Formula & Space group & System & Method & Remark & Result \\
\hline
Cu$_9$NiPt$_2$ & Cmmm, orthorhombic & - & EAM (force field) & - & G$_{VRH}$ 57.54 GPa; polycrystalline Young's modulus (Hill) 153.5 GPa; Poisson's ratio (Voigt–Reuss–Hill average) 0.334; longitudinal sound velocity v$_l$ (polycrystalline) 4.366 km/s; transverse sound velocity v$_t$ of the polycrystalline aggregate 2.180 km/s; Debye characteristic temperature from elastic data 321.0 K \\
RuCo3Ni4Ge4 & P3m1 & - & r²SCAN & - & heat of formation -0.09 eV per atom \\
MoTa$_2$Ti & Fm$\bar{3}$m, cubic & - & PET-OMat-S (machine-learned potential) & - & lowest q = 0 optical phonon frequency ν$_{opt}$ (minus sign if imaginary) 107.2 cm^-1 \\
CaMgSTe & Amm2, orthorhombic & - & r²SCAN & - & computed E$_g$ 1.87 eV \\
In$_2$Ni$_2$Rh$_4$BC & I4/mmm, tetragonal & - & SCAN & doubtful: it includes the strain energy of another functional's geometry & heat of formation -0.26 eV per atom \\
Ni$_2$Nb & I4/mmm, tetragonal & - & DFT-LDA & - & heat of formation -0.28 eV per atom \\
indium disilicate (In$_2$Si$_2$O$_7$) & C2/m, monoclinic & +1.6% strain applied along the [001] axis & HSE & - & first-shell Si bond distance (max.) 1.637 Å; strain averaged over the two transverse directions -0.538 % \\
BeHgZn2S3Se & Cm & - & GGA-PBEsol & without LO-TO splitting & ω$_{max}$(Γ) 504 cm^-1 \\
C10H6N2O4 & P-1 & at 3 GPa & HSE06+D3(BJ) & - & computed smallest valence-to-conduction band gap at the same k-point 2.845 eV \\
Cu$_5$Pt$_4$Co$_3$ & P3m1, trigonal & -1.5% strain applied along the [11$\bar{2}$0] axis & EAM (force field) & - & strain energy 1.195 meV/atom; σ (uniaxial, tension positive) -2.061 GPa \\
Ag$_3$Cl$_5$ & C2/m, monoclinic & +1% strain applied along the [010] axis & vdW-DF2 & - & average volume per atom 26.8 Å^3/atom \\
Zn$_3$Au$_5$ & P4/mmm, tetragonal & pressure: 20 GPa & r2SCAN+D3(BJ)+SOC & - & computed E$_g$ 0.00 eV \\